Calculated properties

| Crystal | Space group | Theory | Remark | ΔH_f [eV atom⁻¹] |
|---|---|---|---|---|
| Ca2CdSbBi | Cmc21 | MS-B86bl | doubtful: it includes the strain energy of another functional's geometry | -0.7 |
| ZrTi3C4 | Pmmm | optB88-vdW | doubtful: it includes the strain energy of another functional's geometry | -1.0 |
| VSi4C5 | P3m1 | vdW-DF-cx | - | -0.1 |
| ZnV2N | R-3m | RPA@r²SCAN | - | -0.7 |
| NbCd3 | Pm-3m | optPBE-vdW | - | 0.1 |
| Au5Ba | P6/mmm | r²SCAN+D3(BJ)-ATM | - | -0.5 |
| AlIn5As6 | P3m1 | r²SCAN | - | -0.4 |
| AgBr3 | R-3m | RPA@r²SCAN | - | -0.3 |
| CdBa4Te5 | I4/mmm | PET-OMat-S (machine-learned potential) | - | -1.4 |
| TaWCN | Pmm2 | PBEsol | - | -0.8 |
| ZnCdMg6O8 | P4/mmm | PBEsol | - | -2.3 |
| AlRhRuNb | I-4m2 | HSE06 | - | -0.9 |
| YSeF | P-6m2 | PBEsol | - | -2.9 |
| Zn2IrGe | P63/mmc | SevenNet-l3i5 (machine-learned potential) | - | -0.2 |
| Ga7NP3As3 | R3m | MS0 | doubtful: it includes the strain energy of another functional's geometry | -0.3 |
| MgHg3SeTe2S | Pm | r²SCAN | - | -0.4 |